Simulation summary

* rutile titanium dioxide (#136), Tc substitutional on Ti (Tc_Ti), charge -2, spin 3/2, about Cs symmetry, nucleus: Ti with 6 O at 1.87 to 2.02 Å, 3.56 Å from the atom with the most spin: HSE06 hybrid DFT (remark: hardly checked against measurements for such a metal; this charge is never the stable one; much of the isotropic part may be the PAW potential's error; the orbital term is left out, and may be large) isotropic ⁴⁷Ti hyperfine coupling a 0.33 MHz